According to HSE06+SOC, hole transport in BaAgSeF (space group P4/nmm, no. 129) has a Seebeck coefficient at room temperature and a carrier concentration of 1e+18 cm⁻³ of 519 μV K⁻¹, a Seebeck coefficient at room temperature and a carrier concentration of 1e+19 cm⁻³ of 322 μV K⁻¹, a Seebeck coefficient at room temperature and a carrier concentration of 1e+20 cm⁻³ of 136 μV K⁻¹ and a Seebeck coefficient at room temperature and a carrier concentration of 1e+21 cm⁻³ of 51 μV K⁻¹.
According to r2SCAN+SOC, hole transport in InSiTe (space group R-3m, no. 166) (remark: The undoped crystal's own electrons and holes change the coefficient by 10 μV/K or more up to 10¹⁸ per cm³ at 600 K and up to 10¹⁹ at 900 K, and the second set's often at heavier doping and lower temperature too. Those values, of which some even have their sign reversed, hang on the gap, and on giving electrons and holes the same relaxation time. r2SCAN usually makes a gap too narrow. HSE06 gives these bands a gap of 0.78 eV) has a Seebeck coefficient at room temperature and a carrier concentration of 1e+18 cm⁻³ of 374 μV K⁻¹, a Seebeck coefficient at room temperature and a carrier concentration of 1e+19 cm⁻³ of 189 μV K⁻¹ and a Seebeck coefficient at room temperature and a carrier concentration of 1e+20 cm⁻³ of 61 μV K⁻¹.
At the r2SCAN+SOC level, negative charge carriers (e⁻) in C12H10Br4Hg2N4 (space group P-1, no. 2) shows a Seebeck coefficient at room temperature and a carrier concentration of 1e+18 cm⁻³ of -672 μV K⁻¹, a Seebeck coefficient at room temperature and a carrier concentration of 1e+19 cm⁻³ of -473 μV K⁻¹, a Seebeck coefficient at room temperature and a carrier concentration of 1e+20 cm⁻³ of -278 μV K⁻¹ and a Seebeck coefficient at room temperature and a carrier concentration of 1e+21 cm⁻³ of -94 μV K⁻¹.
According to r2SCAN+SOC, negative charge carriers (e⁻) in ZnMo2O7 (space group P21, no. 4) has a Seebeck coefficient at room temperature and a carrier concentration of 1e+18 cm⁻³ of -735 μV K⁻¹, a Seebeck coefficient at room temperature and a carrier concentration of 1e+19 cm⁻³ of -536 μV K⁻¹, a Seebeck coefficient at room temperature and a carrier concentration of 1e+20 cm⁻³ of -339 μV K⁻¹ and a Seebeck coefficient at room temperature and a carrier concentration of 1e+21 cm⁻³ of -149 μV K⁻¹.